## Ga4 La2 Pt1 Zn3 in No. 115
DFT-r2SCAN results
width of the photon-energy range with hyperbolic dispersion: 0.00 eV
average imaginary part of the interband relative permittivity (800–2500 nm): 33